According to ωB97X-D3(BJ), the gas-phase reaction RuO4 + Si(NH2)3 → RuO3 + Si(O)(NH2)3 (second reactant: a molecular model of a K centre, which is a threefold Si with an unpaired electron; surface modeled: silicon nitride) has a q_Ru (Hirshfeld, product 1) of 0.79 e, a r(Si–O) for the bond formed in the second product of 1.67 Å, a Mayer's bond order for the new silicon-oxygen bond in the second-listed product of 1.16 and a net charge on Si in the second product from Hirshfeld population analysis of 0.47 e.